DFT results

DFT-PBEsol run on scandium monosulfide (ScS) (space group P-6m2), in the ScSe lattice finished: product of resistivity and electron mean free path in the ab plane = 9.064 10⁻¹⁶ Ω m², c-axis resistivity–mean free path product = 13.61 10⁻¹⁶ Ω m²
WC run on PtCo3Ca2 (space group R-3m) finished: magnetization M = 0.68 μB/atom
DFT-r2SCAN run on SnAu2Y (space group I4/mmm) finished: E_f = -0.71 eV/atom
r2SCAN+D3(BJ) run on Hg2Cd3MgSe2Te4 (space group P1) finished: mean atomic volume = 32.2 A^3/atom
DFT-PBEsol run on Al3Sc2 (space group P4/m) finished: bulk modulus B0 = 82 GPa
DFT (LDA) run on SnGa2MgN4 (space group I-42m) finished: E_f = -0.70 eV/atom
DFT-PBEsol run on AgGa2Al5 (space group Fmmm) finished: computed band gap = 0.00 eV
r2SCAN+rVV10 run on MoTiS3Se (space group Cm), in the TiZrS3Se lattice finished: average nearest-neighbor distance = 2.432 angstrom, mean distance between the molybdenum site and the 6 closest atoms = 2.496 angstrom